We ran HSE06 on the (010) surface of beta-B2O3 [Cmc21] (ending in O over B, from the bulk band edges) and found that its CBM depth below vacuum is -1.4 eV.